DFT results

1. Ga2O3 (amorphous), Ga atom (neighbours O at 1.82, 1.87, 1.97 and 1.98 Å; nearest metal Ga at 2.67 Å; 3.84 Å from the defect) at an O vacancy (charge +1; the missing O was bonded to 3 Ga; nearest metals Ga at 1.9 Å, Ga at 2.2 Å, Ga at 3.1 Å, Ga at 3.1 Å and Ga at 3.2 Å): r²SCAN (remark: not checked against measurements; a learned potential made the glass; this method's Ga and In couplings were 30 to 70% too small in two measured radicals; the isotropic part lacks core polarization; this form is never the stable one in HSE06) ⁶⁹Ga Fermi-contact hyperfine constant 757 MHz, smallest-magnitude ⁶⁹Ga A-tensor principal value 723 MHz, ⁶⁹Ga hyperfine tensor eigenvalue of second-largest magnitude 724 MHz, principal ⁶⁹Ga hyperfine coupling constant of largest magnitude 823 MHz
2. amorphous oxide of Ga and Zn in the atomic ratio 5:1, Ga atom (neighbours O at 1.82, 1.82, 1.88 and 1.88 Å; nearest metal Ga at 3.03 Å; 3.62 Å from the defect) at an O vacancy holding two H (charge +1; as two H on metals; the missing O was bonded to 2 Ga and 1 Zn; nearest metals Ga at 1.8 Å, Ga at 2.2 Å, Zn at 2.3 Å, Ga at 2.9 Å and Ga at 3.2 Å): HSE06 on r²SCAN geometries (remark: a learned potential made the glass; the structure isn't a minimum in HSE06; this method's Ga and In couplings were 30 to 70% too small in two measured radicals; the isotropic part lacks core polarization; this form is never the stable one in HSE06) ⁶⁹Ga Fermi-contact hyperfine constant -7.0 MHz, smallest-magnitude ⁶⁹Ga A-tensor principal value -6.3 MHz, ⁶⁹Ga hyperfine tensor eigenvalue of second-largest magnitude -6.9 MHz, principal ⁶⁹Ga hyperfine coupling constant of largest magnitude -7.7 MHz
3. amorphous oxide of Ga and Zn in the atomic ratio 1:2, Ga atom (neighbours O at 1.82, 1.84 and 1.88 Å; nearest metal Zn at 3.02 Å; 1.88 Å from the defect) with the most spin in its sphere at an O vacancy holding one H (charge 0; as H on metal; the missing O was bonded to 1 Ga and 2 Zn; nearest metals Zn at 1.7 Å, Ga at 1.9 Å, Zn at 2.3 Å, Zn at 3.2 Å and Zn at 3.4 Å): r²SCAN (remark: not checked against measurements; a learned potential made the glass; it may ionize in a larger cell; this method's Ga and In couplings were 30 to 70% too small in two measured radicals; the isotropic part lacks core polarization; this form is never the stable one in HSE06) ⁶⁹Ga Fermi-contact hyperfine constant 2005 MHz, smallest-magnitude ⁶⁹Ga A-tensor principal value 1934 MHz, ⁶⁹Ga hyperfine tensor eigenvalue of second-largest magnitude 1935 MHz, principal ⁶⁹Ga hyperfine coupling constant of largest magnitude 2145 MHz
4. amorphous In-Ga-Zn-O (In:Ga:Zn = 10:1:1), Ga atom (neighbours O at 1.85, 1.89 and 1.92 Å; H at 1.56 Å; nearest metal In at 3.05 Å; 1.56 Å from the defect) at an O vacancy holding one H (charge 0; as H on metal; the missing O was bonded to 2 In and 1 Ga; nearest metals In at 2.1 Å, Ga at 2.2 Å, In at 2.4 Å, Zn at 3.8 Å and In at 3.9 Å): LAK on r²SCAN geometries (remark: not checked against measurements; a learned potential made the glass; it may ionize in a larger cell; the isotropic part lacks core polarization; this form is never the stable one in HSE06) ⁶⁹Ga Fermi-contact hyperfine constant 113 MHz, smallest-magnitude ⁶⁹Ga A-tensor principal value 105 MHz, ⁶⁹Ga hyperfine tensor eigenvalue of second-largest magnitude 107 MHz, principal ⁶⁹Ga hyperfine coupling constant of largest magnitude 128 MHz
5. amorphous In-Ga oxide (In:Ga = 1:5), Ga atom (neighbours O at 1.78, 1.79 and 1.87 Å; nearest metal Ga at 2.73 Å; 1.78 Å from the defect) at an O vacancy with one H 3.9 Å away (charge 0; as H on metal; the missing O was bonded to 1 In and 2 Ga; the metals nearest to the vacant site are Ga at 1.8 Å, In at 1.8 Å, Ga at 2.3 Å, In at 3.3 Å and Ga at 3.5 Å): r²SCAN (remark: not checked against measurements; a learned potential made the glass; this method's Ga and In couplings were 30 to 70% too small in two measured radicals; the isotropic part lacks core polarization; this form is never the stable one in HSE06) ⁶⁹Ga Fermi-contact hyperfine constant 440 MHz, smallest-magnitude ⁶⁹Ga A-tensor principal value 397 MHz, ⁶⁹Ga hyperfine tensor eigenvalue of second-largest magnitude 405 MHz, principal ⁶⁹Ga hyperfine coupling constant of largest magnitude 517 MHz
6. amorphous oxide of Ga and Zn in the atomic ratio 2:1, Ga atom (neighbours O at 1.81, 1.87 and 1.91 Å; nearest metal Zn at 3.00 Å; 1.74 Å from the defect) with the most spin in its sphere at an O vacancy (charge +1; the missing O was bonded to 2 Ga and 1 Zn; nearest metals Ga at 1.7 Å, Ga at 1.8 Å, Zn at 2.1 Å, Zn at 3.1 Å and Ga at 3.3 Å): r²SCAN (remark: not checked against measurements; a learned potential made the glass; this method's Ga and In couplings were 30 to 70% too small in two measured radicals; the isotropic part lacks core polarization; this form is never the stable one in HSE06) ⁶⁹Ga Fermi-contact hyperfine constant 1647 MHz, smallest-magnitude ⁶⁹Ga A-tensor principal value 1589 MHz, ⁶⁹Ga hyperfine tensor eigenvalue of second-largest magnitude 1591 MHz, principal ⁶⁹Ga hyperfine coupling constant of largest magnitude 1760 MHz
7. amorphous In-Ga oxide (In:Ga = 1:2), Ga atom (neighbours O at 1.83, 1.84 and 1.86 Å; nearest metal Ga at 3.11 Å; 2.56 Å from the defect) with the most spin in its sphere at an O vacancy holding one H (charge 0; as H on metal; the missing O was bonded to 3 Ga; nearest metals Ga at 1.6 Å, Ga at 2.2 Å, Ga at 2.6 Å, Ga at 2.8 Å and Ga at 3.1 Å): LAK on r²SCAN geometries (remark: not checked against measurements; a learned potential made the glass; the isotropic part lacks core polarization; this form is never the stable one in HSE06) ⁶⁹Ga Fermi-contact hyperfine constant 1434 MHz, smallest-magnitude ⁶⁹Ga A-tensor principal value 1373 MHz, ⁶⁹Ga hyperfine tensor eigenvalue of second-largest magnitude 1377 MHz, principal ⁶⁹Ga hyperfine coupling constant of largest magnitude 1553 MHz
8. amorphous InGaZnO4 (cooled at 3 K/ps), Ga atom (neighbours O at 1.84, 1.84 and 1.87 Å; H at 1.62 Å; nearest metal Ga at 3.01 Å; 1.62 Å from the defect) at an O vacancy holding one H (charge 0; as H on metal; the missing O was bonded to 1 In, 1 Ga and 2 Zn; nearest metals Ga at 2.0 Å, In at 2.1 Å, Zn at 2.1 Å, Ga at 2.9 Å and Zn at 3.3 Å): LAK on r²SCAN geometries (remark: not checked against measurements; a learned potential made the glass; the isotropic part lacks core polarization; this form is never the stable one in HSE06) ⁶⁹Ga Fermi-contact hyperfine constant 141 MHz, smallest-magnitude ⁶⁹Ga A-tensor principal value 134 MHz, ⁶⁹Ga hyperfine tensor eigenvalue of second-largest magnitude 135 MHz, principal ⁶⁹Ga hyperfine coupling constant of largest magnitude 154 MHz
9. amorphous In-Ga-Zn-O (In:Ga:Zn = 1:3:2), metal with the most spin at an O vacancy holding one H (charge 0; with one electron trapped on metals): HSE06 on r²SCAN geometries (remark: not checked against measurements; a learned potential made the glass; this method's Ga and In couplings were 30 to 70% too small in two measured radicals; the isotropic part lacks core polarization; such forms are almost never the stable ones; some sites may ionize in a larger cell; some sites have a separate and much higher structure than the next lower charge's) mean isotropic ⁶⁹Ga hyperfine coupling constant over 17 sites where that is Ga 2206 MHz, A_iso(⁶⁹Ga), minimum over 17 sites where that is Ga 629 MHz, isotropic ⁶⁹Ga hyperfine coupling, highest of 17 sites where that is Ga 3988 MHz, 1σ of the ⁶⁹Ga Fermi-contact hyperfine coupling across 17 sites where that is Ga 948 MHz
10. amorphous In-Ga-Zn-O (In:Ga:Zn = 1:3:6), Ga atom (neighbours O at 1.83, 1.87, 1.88 and 1.93 Å; nearest metal Ga at 2.93 Å; 4.08 Å from the defect) at an O vacancy holding one H (charge 0; as H on metal; the missing O was bonded to 1 Ga and 3 Zn; nearest metals Zn at 1.8 Å, Zn at 2.0 Å, Ga at 2.2 Å, Zn at 2.5 Å and Zn at 3.2 Å): LAK on r²SCAN geometries (remark: not checked against measurements; a learned potential made the glass; the isotropic part lacks core polarization; this form is never the stable one in HSE06) ⁶⁹Ga Fermi-contact hyperfine constant 143 MHz, smallest-magnitude ⁶⁹Ga A-tensor principal value 133 MHz, ⁶⁹Ga hyperfine tensor eigenvalue of second-largest magnitude 134 MHz, principal ⁶⁹Ga hyperfine coupling constant of largest magnitude 162 MHz